bare AlN(10-10), ordered monolayer of the phosphonic acid C2H7O3P (R-PO(OH)2 → RPO3H* + H*, R = ethyl, H* on a surface anion) by optB88-vdW on rev-vdW-DF2 geometries (remark: this kind of calculation missed its lab check; at one density or more, protons moved, so the layer isn't quite the equation's product; at one density or more, the molecules pull a cation off the surface, and may etch it) => coverage Γ of lowest E per molecule (tested at 2.59, 3.24 and 4.32) 3.24 molecules/nm²
Cu(100) (clean surface), ordered monolayer of the carboxylic acid C7HF5O2 (R-COOH → RCOO* + ½ H2, R = pentafluorophenyl) by r2SCAN+rVV10 on rev-vdW-DF2 geometries (remark: this kind of calculation missed its lab check) => coverage Γ of lowest E per molecule (tested at 2.63, 3.16 and 3.94) 3.16 molecules/nm²
Ag(111) (clean surface), ordered monolayer of the phosphonic acid C6H7O3P (R-PO(OH)2 → RPO3H* + ½ H2, R = phenyl) by optB88-vdW on rev-vdW-DF2 geometries (remark: this kind of calculation missed its lab check) => coverage Γ of lowest E per molecule (tested at 3.47, 3.97 and 4.63) 4.63 molecules/nm²
Pt(111) (clean surface), ordered monolayer of the sulfonic acid C4H10O3S (R-SO3H → RSO3* + ½ H2, R = butyl) by rev-vdW-DF2 (remark: this kind of calculation missed its lab check; at one density or more, includes a rearrangement of the surface) => coverage Γ of lowest E per molecule (tested at 3.75, 4.28 and 5) 4.28 molecules/nm²
pristine (110) surface of rutile GeO2, ordered monolayer of the alcohol C12H26O (R-OH → RO* + H*, R = dodecyl, H* on a surface anion) by optB88-vdW on rev-vdW-DF2 geometries (remark: this kind of calculation missed its lab check; sensitive to the slab's thickness; at one density or more, protons moved, so the layer isn't quite the equation's product) => coverage Γ of lowest E per molecule (tested at 2.8, 3.74 and 4.2) 2.80 molecules/nm²
clean NiAl(110) surface, ordered monolayer of the alkyne C6H10 (R-C≡CH → RCC* + ½ H2, R = butyl) by optB88-vdW on rev-vdW-DF2 geometries (remark: this kind of calculation missed its lab check) => molecular surface concentration (3.46 or 4.33, whichever has the lower energy per molecule) 4.33 molecules/nm²
4H-SiC (0001) bearing a single OH on each uppermost Si atom, ordered monolayer of the silanetriol C11H24O3Si (O-H* + R-Si(OH)3 → O-Si(OH)2R* + H2O, R = undec-10-enyl) by BEEF-vdW on rev-vdW-DF2 geometries (remark: this kind of calculation missed its lab check; on the hexagonally stacked one of this polytype's two terraces; the silanes aren't cross-linked) => coverage Γ of lowest E per molecule (tested at 3.49, 4.07 and 4.88) 3.49 molecules/nm²
Au(111) (clean surface), ordered monolayer of the sulfonic acid C18H38O3S (R-SO3H → RSO3* + ½ H2, R = octadecyl) by r2SCAN+rVV10 on rev-vdW-DF2 geometries (remark: this kind of calculation missed its lab check; without the herringbone reconstruction) => coverage Γ of lowest E per molecule (tested at 3.43, 3.92 and 4.58) 4.58 molecules/nm²
Al(111) (clean surface), ordered monolayer of the carboxylic acid C13H23F3O2 (R-COOH → RCOO* + ½ H2, R = 12,12,12-trifluorododecyl) by r2SCAN+rVV10 on rev-vdW-DF2 geometries (remark: this kind of calculation missed its lab check) => coverage Γ of lowest E per molecule (tested at 3.63, 4.15 and 4.84) 4.84 molecules/nm²
bare Ir(111), ordered monolayer of the thiol C11H24S (R-SH → RS* + ½ H2, R = undecyl) by BEEF-vdW on rev-vdW-DF2 geometries (remark: this kind of calculation missed its lab check) => coverage Γ of lowest E per molecule (tested at 3.93, 4.49 and 5.24) 3.93 molecules/nm²
hydroxylated wurtzite ZnO(0001), with 5.6 bridging OH per nm², ordered monolayer of the aminosilane C8H21NSi (O-H* + R-SiMe2(NMe2) → O-SiMe2R* + HNMe2, R = butyl) by r2SCAN+rVV10 on rev-vdW-DF2 geometries (remark: this kind of calculation missed its lab check; the polar slab has an unscreened field) => molecular surface concentration (2.22 or 2.77, whichever has the lower energy per molecule) 2.77 molecules/nm²
clean GaN(10-10) surface, ordered monolayer of the carboxylic acid C11H5F17O2 (R-COOH → RCOO* + H*, R = 1H,1H,2H,2H-perfluorodecyl, H* on a surface anion) by BEEF-vdW on rev-vdW-DF2 geometries (remark: this kind of calculation missed its lab check) => coverage Γ of lowest E per molecule (tested at 2.03, 2.43 and 3.04) 3.04 molecules/nm²